Calculated properties

| Crystal | Case | Functional | Remark | Initial Bader charge of the Si recoil atom [e] | Mean Bader charge ⟨q_Si⟩ of its bonding partners before the recoil [e] |
|---|---|---|---|---|---|
| Si(111), with one H on each top Si atom, then modified (added H: 10.4 per nm²) | recoil ejection of SiH2 from the surface, kick along the outward normal to the group SiH2 as a whole, which has 2 Si-Si bonds to the surface and whose Si lies 1.48 Å below the highest atom, 1.15 nm² cell at 0 K | r2SCAN | Bader's method divides the host's own bonds unreliably | 1.36 | 0.49 |